First-principles data

| Crystal | System | Theory | Remark | E<sub>CBM</sub> - E(-1/+1) [eV] |
|---|---|---|---|---|
| nitrogen substituting for oxygen in amorphous indium gallium zinc oxide (In:Ga:Zn = 1:3:2) | O site with Ga–O = 1.85 Å and In–O = 2.09, 2.09 Å before defect formation | DFT-r2SCAN | a learned potential made the glass; not checked against measurements, and a related check on crystals missed; the RPA puts such levels lower in energy; one site in one model | 0.49 |